Within PBE0, keatite (silica) is found to have a magnetization M of 0.0 μB/atom.
CuBe2GaSe4 in I-4 was studied in r2SCAN, where its magnetization M equals 0.0 μB/atom.
InSn₂Sb in Pmmn was studied in r²SCAN+rVV10, where its magnetization M equals 0.0 μB/atom.
Within r2SCAN, Zr2Nb5WFe11 in P-6m2 (remark: the magnetic order is undecided) is found to have a magnetization M of 1.2 μB/atom.
Within r2SCAN, Cu2RuO5 in Imma is found to have a magnetization M of 0.0 μB/atom.
Within r²SCAN+U+rVV10, V(AsO₄)F in C2/c is found to have a magnetization M of 0.1 μB/atom.
Within r2SCAN, V₄Mn₄C in P4/mmm is found to have a magnetization M of 0.3 μB/atom.
Fe4Pt3Ga in I4/mmm was studied in r2SCAN, where its magnetization M equals 1.6 μB/atom.
Within r2SCAN, Ba₅NiO₂ in P2₁/m is found to have a magnetization M of 0.0 μB/atom.
Within r2SCAN, Ga2SiN3 in P-3m1 is found to have a magnetization M of 0.0 μB/atom.
CrRuTe₃ in Imm2 was studied in r²SCAN+rVV10 (remark: the magnetic order is undecided), where its magnetization M equals 0.7 μB/atom.
VCu in P4/nmm was studied in r2SCAN, where its magnetization M equals 0.0 μB/atom.